Calculated properties

InAl2P2As (P3m1), (11-20) surface, 8.0 Å film / DFT-LDA (remark: doubtful: it includes the strain energy of another functional's geometry) / surface energy σ: 0.88 J/m^2
diaspore (HAlO2) (Pnma), (010) surface plane, slab thickness = 4.3 Å / SevenNet-0 (machine-learned potential) / surface energy σ: 1.47 J/m^2 [experimental value: HAlO2 (boehmite, Cmcm): mean surface energy = 0.5 J/m²]
NaZnF3 (Pnma), (001) surface, 5.4 Å film / DFT (PBEsol) / surface energy σ: 0.47 J/m^2
VTiSi4 (P2/c), (010) surface plane, slab thickness = 16.9 Å / DFT (PBEsol) (remark: doubtful: it includes the strain energy of another functional's geometry) / surface energy σ: 2.16 J/m^2
MgCaC4 (Cm), (010) surface plane, slab thickness = 3.7 Å / PBEsol+D3 (remark: doubtful: it includes the strain energy of another functional's geometry) / surface energy σ: 0.48 J/m^2
Ag3Ni (Pm-3m), (111) surface plane, slab thickness = 11.3 Å / WC (remark: doubtful: it includes the strain energy of another functional's geometry) / surface energy σ: 1.16 J/m^2
hexagonal close-packed Ru, (10-10) surface plane, slab thickness = 4.6 Å / DFT-LDA / surface energy σ: 3.42 J/m^2
Cu2HfP2 (P-3m1), (0001) surface, 12.2 Å film / DFT (PBEsol) / surface energy σ: 0.77 J/m^2
Ni2LaB2C (I4/mmm), (100) surface plane, slab thickness = 3.8 Å / r²SCAN+rVV10 (remark: doubtful: it includes the strain energy of another functional's geometry) / surface energy σ: 2.04 J/m^2
PtIrSi2 (P21/m), (010) surface plane, slab thickness = 8.9 Å / PET-MAD-S 1.6 (machine-learned potential) / surface energy σ: 1.93 J/m^2
Co2NiSi6 (P-3m1), (11-20) surface, 7.5 Å film / SevenNet-l3i5 (machine-learned potential) / surface energy σ: 1.49 J/m^2
Ni2LaSi (R-3m), (11-20) surface plane, slab thickness = 8.0 Å / DFT (PBEsol) / surface energy σ: 1.62 J/m^2
body-centered cubic Mo, (001) surface plane, slab thickness = 4.7 Å / PW91 (remark: doubtful: it includes the strain energy of another functional's geometry) / surface energy σ: 3.41 J/m^2 [experimental value: Mo (Im-3m): mean surface energy = 1.96 J/m² (solid-vapor, at the melting point)]
FeB-type ZrSi, (100) surface plane, slab thickness = 13.9 Å / PET-MAD-S 1.6 (machine-learned potential) / surface energy σ: 2.56 J/m^2
CoPtOSe (R3m), (11-20) surface plane, slab thickness = 9.4 Å / DFT (PBE) / surface energy σ: 0.53 J/m^2
AlGa5N6 (P31m), (10-10) surface plane, slab thickness = 4.8 Å / MACE-MPA-0 (machine-learned potential) / surface energy σ: 1.65 J/m^2